Computed values

According to strained cells' stresses (r²SCAN+rVV10), orthorhombic InS in Pnnm (temperature: 300, carriers: holes, doping: 19) has a longitudinal modulus, as AMSET was given it of 63 GPa.
According to strained cells' stresses (r²SCAN), cubic PtSnSe in P2_13, cubic (temperature: 600, bands: hse06, carriers: holes, doping: 19) has a longitudinal modulus, as AMSET was given it of 198 GPa.
At the strained cells' stresses (r²SCAN+rVV10) level, orthorhombic Mo2SBr2 in Cmcm, orthorhombic shows a longitudinal modulus, as AMSET was given it of 54 GPa.
According to strained cells' stresses (r²SCAN+rVV10), sulvanite-type Cu3VTe4 in P-43m (temperature: 600, carriers: electrons, doping: 19) has a longitudinal modulus, as AMSET was given it of 67 GPa.
According to strained cells' stresses (r²SCAN+rVV10), orthorhombic CdGeN2 in Pna2_1, orthorhombic has a longitudinal modulus, as AMSET was given it of 266 GPa.
According to strained cells' stresses (r²SCAN+rVV10), defect chalcopyrite ZnIn2Se4 has a longitudinal modulus, as AMSET was given it of 65 GPa.
At the strained cells' stresses (r²SCAN+U) level, triclinic Pb5Ti5O14 in P1, triclinic shows a longitudinal modulus, as AMSET was given it of 102 GPa.
At the strained cells' stresses (r²SCAN+rVV10) level, monoclinic AgCd2GaSe2S2 in Cm, monoclinic shows a longitudinal modulus, as AMSET was given it of 73 GPa.
According to strained cells' stresses (r²SCAN), tetragonal ordered ZnSe0.25S0.75 in I-42m, tetragonal (temperature: 900, bands: hse06, carriers: electrons, doping: 19) has a longitudinal modulus, as AMSET was given it of 121 GPa.
At the strained cells' stresses (r²SCAN+rVV10) level, tetragonal AgCuZnSiTe4 in I-4, tetragonal shows a longitudinal modulus, as AMSET was given it of 83 GPa.
At the strained cells' stresses (r²SCAN) level, orthorhombic KCuZrS3 in Cmcm, orthorhombic shows a longitudinal modulus, as AMSET was given it of 80 GPa.
According to strained cells' stresses (r²SCAN+rVV10), NaBeAs in P63/mmc (temperature: 900, bands: hse06, carriers: holes, doping: 19) has a longitudinal modulus, as AMSET was given it of 101 GPa.
According to strained cells' stresses (r²SCAN+rVV10), rhombohedral TlLaSe2 in R-3m, rhombohedral has a longitudinal modulus, as AMSET was given it of 70 GPa.
At the strained cells' stresses (r²SCAN) level, tetragonal ordered Cd0.5Zn0.5Te in I-42d, tetragonal shows a longitudinal modulus, as AMSET was given it of 70 GPa.
At the strained cells' stresses (r²SCAN+rVV10) level, orthorhombic Rb2Zn5As4 in Cmcm, orthorhombic shows a longitudinal modulus, as AMSET was given it of 98 GPa.
At the strained cells' stresses (r²SCAN) level, monoclinic NaZn(SO4)F in C2/c, monoclinic shows a longitudinal modulus, as AMSET was given it of 111 GPa.